Formula  Symmetry  Theory  Result
Ba2ZnIn7  P4mm  r2SCAN+rVV10  ρ 6.76 g/cm^3; energy relative to competing phases 0 meV atom⁻¹; cohesive energy per atom 2.97 eV atom⁻¹; total DOS at the Fermi energy 0.28 per eV per atom
IrIn5  No. 140  DFT (r2SCAN)  ρ 9.37 g/cm^3; energy relative to competing phases 12 meV atom⁻¹; cohesive energy per atom 3.37 eV atom⁻¹; total DOS at the Fermi energy 0.39 per eV per atom
Ti2VO4  No. 74  DFT (r2SCAN)  ρ 4.55 g/cm^3; energy relative to competing phases 92 meV atom⁻¹; cohesive energy per atom 6.47 eV atom⁻¹; total DOS at the Fermi energy 0.27 per eV per atom
SnSiO3  No. 13  r2SCAN+rVV10  ρ 4.46 g/cm^3; energy relative to competing phases 39 meV atom⁻¹; cohesive energy per atom 5.75 eV atom⁻¹